SevenNet-0 (machine-learned potential) run on Mo3Ru4Al [Cmmm] finished: E_f = -0.20 eV/atom
r2SCAN meta-GGA run on Ba2ScZrO6 [#225] finished: density of states within about 0.2 eV of the Fermi energy = 0.704 states/eV per atom, GH = 80.04 GPa, E_Hill = 202.2 GPa, elastic stiffness constant C11 = 272.3 GPa, elastic stiffness constant C12 = 76.92 GPa, elastic stiffness constant C44 = 70.04 GPa
r2SCAN meta-GGA run on NaAgGa2S2Te2 [#5] finished: mh* (harmonic average over directions) = 0.384 mₑ
DFT (PBEsol) run on Ca3PbF8 [#221], +0.8% biaxial strain in the (001) plane finished: atomic volume = 14.4 A^3/atom
HSE06 hybrid DFT run on CdIn2SiN4 [#121], at 10 GPa finished: calculated bandgap energy = 1.82 eV
r2SCAN+D3(BJ) run on RaGa2H6 [R3m] finished: atomic volume = 16.8 A^3/atom
DFT (PBEsol) run on SrCaSb [#139], at 8 GPa (remark: without LO-TO splitting) finished: highest-frequency Γ mode without LO–TO splitting = 245 cm-1
HSE06 hybrid DFT run on InBiTe2 [#12] finished: E_f = -0.23 eV/atom
rVV10 run on VCu3 [#221] finished: minimum optical phonon frequency ω_min at the Γ point (imaginary modes negative) = 156.9 cm-1
RPA@r2SCAN run on NiCuAs2 [P-3m1] finished: E_f = -0.15 eV/atom
DFT (PBEsol) run on ZrMo2N3 [#123] finished: density of states within about 0.4 eV of the Fermi energy = 0.630 states/eV per atom
rev-vdW-DF2 run on FrK3I4 [Cmmm] finished: calculated bandgap energy = 3.57 eV
HSE06+D3(BJ) run on Ga2Se3S2 [#8] finished: E_f = -0.45 eV/atom
r2SCAN meta-GGA run on Ba4Au [#221] finished: atomic volume = 56.7 A^3/atom
HSE06 hybrid DFT run on BiNbO4 [Cmc21], +2% biaxial strain in the (001) plane, other dimensions held finished: calculated bandgap energy = 3.58 eV [measured: unstrained BiNbO4 (phase not stated): band gap = 3.5 eV]
MACE-MPA-0 (machine-learned potential) run on ZrTiPd [#129], -1.6% biaxial strain in the (001) plane finished: minimum optical phonon frequency ω_min at the Γ point (imaginary modes negative) = 66.92 cm-1